DFT results

formula & space group & theory & DOS at the Fermi level [per eV per atom] \\
\hline
monoclinic Ca$_{4}$Mg$_{3}$Ir$_{2}$ & #12 & r²SCAN & 0.53 \\